Calculated properties

[r2SCAN meta-GGA] Cr segregant at the Σ11 (113)[1-10] STGB in fcc Rh, Rh substitutional site, 1.3 Å off the boundary plane, 1 solute/0.84 nm² (remark: this method missed its lab check): dopant or impurity segregation energy, bulk Rh substitutional site as zero (negative if trapped) = -0.02 eV